Calculated properties

We ran derived from HSE06, and from the study of doping limits (r²SCAN, against HSE06's band edges) on MgB<sub>2</sub>C<sub>2</sub> [Pnnm] and found that its energy difference between the n-type and p-type doping limits is 1.98 eV.
We ran derived from HSE06, and from the study of doping limits (r²SCAN, against HSE06's band edges) on ordered Ge<sub>0.125</sub>Si<sub>0.875</sub> [P-43m] and found that its energy difference between the n-type and p-type doping limits is 3.79 eV.
When zinc-blende cadmium(II) selenide [F-43m] is calculated with derived from HSE06, and from the study of doping limits (r²SCAN, against HSE06's band edges), the energy difference between the n-type and p-type doping limits is 2.65 eV.
We ran derived from HSE06, and from the study of doping limits (r²SCAN, against HSE06's band edges) on Zr3N4 [Pnma] and found that its energy difference between the n-type and p-type doping limits is 1.50 eV.
We ran derived from HSE06, and from the study of doping limits (r²SCAN, against HSE06's band edges) on Mg<sub>2</sub>InTaO<sub>6</sub> [R3] and found that its energy difference between the n-type and p-type doping limits is 1.67 eV.
When Hg<sub>2</sub>BeTe<sub>3</sub> [Cc] is calculated with derived from HSE06, and from the study of doping limits (r²SCAN+rVV10, against HSE06's band edges), the energy difference between the n-type and p-type doping limits is 1.29 eV.
We ran derived from HSE06, and from the study of doping limits (r²SCAN, against HSE06's band edges) on AgAs2 [P21/c] and found that its energy difference between the n-type and p-type doping limits is 1.20 eV.
When Ag<sub>2</sub>ZnGeTe<sub>4</sub> [I-4] is calculated with derived from HSE06, and from the study of doping limits (r²SCAN+rVV10, against HSE06's band edges), the energy difference between the n-type and p-type doping limits is 0.53 eV.
We ran derived from HSE06, and from the study of doping limits (r²SCAN+rVV10, against HSE06's band edges) on KGe<sub>2</sub>N<sub>3</sub> [Cmc2<sub>1</sub>] and found that its energy difference between the n-type and p-type doping limits is 2.54 eV.
When Ca2AgTaO6 [P21/m] is calculated with derived from HSE06, and from the study of doping limits (r²SCAN, against HSE06's band edges), the energy difference between the n-type and p-type doping limits is 1.10 eV.
We ran derived from HSE06, and from the study of doping limits (r²SCAN, against HSE06's band edges) on Sr<sub>2</sub>GaTaO<sub>6</sub> (strontium gallium tantalate) [I4/m] and found that its energy difference between the n-type and p-type doping limits is 2.67 eV.
We ran derived from HSE06, and from the study of doping limits (r²SCAN+rVV10, against HSE06's band edges) on LiCu<sub>3</sub>TiTe<sub>4</sub> [P-43m] and found that its energy difference between the n-type and p-type doping limits is 0.51 eV.
We ran derived from HSE06, and from the study of doping limits (r²SCAN, against HSE06's band edges) on Nd<sub>3</sub>N<sub>2</sub>SeBr [Pnma] and found that its energy difference between the n-type and p-type doping limits is 0.66 eV.
We ran derived from HSE06, and from the study of doping limits (r²SCAN, against HSE06's band edges) on chalcopyrite CuInS2 [I-42d] and found that its energy difference between the n-type and p-type doping limits is 1.70 eV.
When luzonite-type Ga<sub>0.75</sub>Al<sub>0.25</sub>As is calculated with derived from HSE06, and from the study of doping limits (r²SCAN+rVV10, against HSE06's band edges), the energy difference between the n-type and p-type doping limits is 2.48 eV.
We ran derived from HSE06, and from the study of doping limits (r²SCAN+rVV10, against HSE06's band edges) on Sr<sub>14</sub>Sn<sub>3</sub>As<sub>12</sub> [R3] and found that its energy difference between the n-type and p-type doping limits is 1.37 eV.